Computed values

Task: estimate the r²SCAN+rVV10 result for a C atom (in a molecule with no bond to the surface; bonded to 2 H, C and P) of intact adsorbed BuPO3H2 on amorphous SiO2 surface at a coverage of 4.1 OH per nm² (coverage 0.69 per nm²) (remark: one small patch, and a learned potential made the glass; the surface is metastable, as it has a lower form).
Answer: bond length C-H 1.09 Å, bond length C-C 1.53 Å, bond length C-P 1.78 Å and height above the adsorbate-free surface's top heavy atom -0.8 Å